Simulation summary

Within r2SCAN, Mg3IrAg2In3 (space group No. 189) is found to have a main component V_zz of the EFG tensor at Ir of 3.09 ×10²¹ V/m² and an asymmetry parameter of the electric field gradient at Ir of 0.00.

La3Au2O (space group C2/c) was studied in r2SCAN, where its main component V_zz of the EFG tensor at Au equals 18.2 ×10²¹ V/m², its asymmetry parameter of the electric field gradient at Au equals 0.83, its absolute value of eQV_zz/h at the gold nucleus equals 240 MHz and its highest Au NQR frequency equals 133 MHz.

Within r2SCAN, VNi3Ir (space group No. 8) is found to have a main component V_zz of the EFG tensor at Ir of -10.4 ×10²¹ V/m² and an asymmetry parameter of the electric field gradient at Ir of 0.11.

Within r2SCAN, Ba3RhAu (space group No. 11) is found to have a main component V_zz of the EFG tensor at Au of -5.86 ×10²¹ V/m², an asymmetry parameter of the electric field gradient at Au of 0.98, an absolute value of eQV_zz/h at the gold nucleus of 77.4 MHz and a highest Au NQR frequency of 44.5 MHz.

Sc2MgAg2Au2In (space group No. 115) was studied in r2SCAN, where its main component V_zz of the EFG tensor at Au equals 1.75 ×10²¹ V/m², its asymmetry parameter of the electric field gradient at Au equals 0.54, its absolute value of eQV_zz/h at the gold nucleus equals 23.1 MHz and its highest Au NQR frequency equals 12.1 MHz.

KAuS (space group Cmcm) was studied in r2SCAN+rVV10, where its main component V_zz of the EFG tensor at Au equals -54.1 ×10²¹ V/m² and its asymmetry parameter of the electric field gradient at Au equals 0.06.

Within r2SCAN+rVV10, C18H22Br4Hg2S2 (space group No. 2) is found to have a main component V_zz of the EFG tensor at Hg of 28.0 ×10²¹ V/m², an asymmetry parameter of the electric field gradient at Hg of 0.79, an absolute value of eQV_zz/h at the mercury nucleus of 262 MHz and a highest Hg NQR frequency of 144 MHz.

Sc2TiAuN (space group P4/mmm) was studied in r2SCAN, where its main component V_zz of the EFG tensor at Au equals 5.54 ×10²¹ V/m², its asymmetry parameter of the electric field gradient at Au equals 0.00, its absolute value of eQV_zz/h at the gold nucleus equals 73.3 MHz and its highest Au NQR frequency equals 36.7 MHz.

TaNbIrPd (space group No. 47) was studied in r2SCAN, where its main component V_zz of the EFG tensor at Ir equals -7.25 ×10²¹ V/m², its asymmetry parameter of the electric field gradient at Ir equals 0.02, its absolute value of eQV_zz/h at the iridium nucleus equals 143 MHz and its highest Ir NQR frequency equals 71.6 MHz.

Within r2SCAN, NiAuSb4 (space group P21/c) is found to have a main component V_zz of the EFG tensor at Au of 3.34 ×10²¹ V/m², an asymmetry parameter of the electric field gradient at Au of 0.67, an absolute value of eQV_zz/h at the gold nucleus of 44.1 MHz and a highest Au NQR frequency of 23.6 MHz.

AcAu3Si (space group No. 107) was studied in r2SCAN, where its main component V_zz of the EFG tensor at Si equals 0.57 ×10²¹ V/m².

CaNi4Ir (space group No. 65) was studied in r2SCAN, where its main component V_zz of the EFG tensor at Ir equals -18.1 ×10²¹ V/m² and its asymmetry parameter of the electric field gradient at Ir equals 0.58.